Computed values

Q: What does r2SCAN+rVV10 give for the reaction O-SiMeCl2* + NH3 → O-SiMeCl(NH2)* + HCl (co-reactant's ligand exchange; following O-H* + SiMeCl3 → O-SiMeCl2* + HCl; the grafted Si is bonded to one O of the surface) on (101)-oriented alpha-cristobalite SiO₂ with a silanol number of 4.9 OH/nm2 (all single silanols) (in-plane supercell area of 1.63 nm²)?
A: The calculated energy gap of the unreacted thin slab including surface states is 6.59 eV and the calculated thin-slab Eg including surface states after reaction and desorption of any gaseous byproduct is 6.01 eV.